Q: What does LDA give for Sc₅RbTe₄Se₄ in Cm (remark: doubtful: it includes the strain energy of another functional's geometry)?
A: The mixing enthalpy with respect to C2/m RbSc₅Te₈ and C2/m RbSc₅Se₈ is 12.44 meV atom⁻¹.